{"compound": "Cs₂Al₂O(PO₄)₂", "space_group": "P1̄, triclinic", "method": "DFT-r2SCAN", "specific heat c_v at 298 K [kJ/(kg K)]": 0.476}
{"compound": "MgMoO4", "space_group": "Cmcm", "method": "DFT-r2SCAN", "specific heat c_v at 298 K [kJ/(kg K)]": 0.591}